Computed values

* monoclinic Rh2Pt2Cu (C2/m): r2SCAN meta-GGA real part of the dielectric function at 633 nm -28, absorptive part ε2 of the complex permittivity for 633 nm light 30
* tetragonal MgV2Ir3 (P4/mmm): r2SCAN meta-GGA real part of the dielectric function at 633 nm 0.75, absorptive part ε2 of the complex permittivity for 633 nm light 29
* orthorhombic Ti3B4 (Immm): r2SCAN meta-GGA real part of the dielectric function at 633 nm 7.4, absorptive part ε2 of the complex permittivity for 633 nm light 19
* MgRhSn (P-62m): r2SCAN meta-GGA real part of the dielectric function at 633 nm -6.2, absorptive part ε2 of the complex permittivity for 633 nm light 15
* K2CuCoF6 (P4/mmm): r2SCAN+U real part of the dielectric function at 633 nm 2.1, absorptive part ε2 of the complex permittivity for 633 nm light 0.07
* tetragonal Y2ScCBi (P4/mmm): r2SCAN meta-GGA real part of the dielectric function at 633 nm 0.15, absorptive part ε2 of the complex permittivity for 633 nm light 8.5
* tetragonal TaNb2Sn (P42/mmc): r2SCAN meta-GGA real part of the dielectric function at 633 nm 1.9, absorptive part ε2 of the complex permittivity for 633 nm light 25
* ScRuB4 (Pbam): r2SCAN meta-GGA real part of the dielectric function at 633 nm 8.8, absorptive part ε2 of the complex permittivity for 633 nm light 15
* tetragonal LaYAgZn (P4mm): r2SCAN meta-GGA real part of the dielectric function at 633 nm -4.5, absorptive part ε2 of the complex permittivity for 633 nm light 15